{"compound": "amorphous As2Se3", "system": "one He atom, at one cell's bottleneck, centred 2.47 Å from the nearest atom of the undisturbed glass, closest contact He to As 2.77 Å", "method": "transition-state theory on r²SCAN+rVV10", "remark": "not checked against measurements; a learned potential made the glass; uncertain by an order of magnitude or more; a real film may be far more permeable", "log10 of the permeability in mol/(m s Pa) (that cell's, dilute gas, 25 °C)": -18.9, "log10 of the permeability in mol/(m s Pa) (that cell's, dilute gas, 200 °C)": -16.6, "log10 of the permeability in mol/(m s Pa) (that cell's, dilute gas, 400 °C)": -15.5}
{"compound": "Y₂Si₂O₇ glass", "system": "one Ne atom", "method": "transition-state theory on r²SCAN+rVV10", "remark": "not checked against measurements; a learned potential made the glass; uncertain by an order of magnitude or more; a real film may be far more permeable", "log10 of the permeability in mol/(m s Pa) (dilute gas, 25 °C, median over 5 cells)": -46.9, "log10 of the permeability in mol/(m s Pa) (dilute gas, 200 °C, median over 5 cells)": -34.7, "log10 of the permeability in mol/(m s Pa) (dilute gas, 400 °C, median over 5 cells)": -28.5, "log10 of the permeability in mol/(m s Pa) (dilute gas, 900 °C, median over 5 cells)": -22.2}
{"compound": "TiSi₂O₆ glass", "system": "one NO molecule, at one cell's bottleneck, in a ring of 3 Ti, 4 Si and 7 O atoms, centred 2.12 Å from the nearest atom of the undisturbed glass, closest contact O to O 2.47 Å", "method": "transition-state theory on r²SCAN+rVV10", "remark": "not checked against measurements; a learned potential made the glass; the search can miss sites where the gas takes an electron or reacts; the top is approximate, as no saddle converged; uncertain by an order of magnitude or more; a real film may be far more permeable", "log10 of the permeability in mol/(m s Pa) (that cell's, dilute gas, 200 °C)": -24.0, "log10 of the permeability in mol/(m s Pa) (that cell's, dilute gas, 400 °C)": -21.3, "log10 of the permeability in mol/(m s Pa) (that cell's, dilute gas, 900 °C)": -18.5}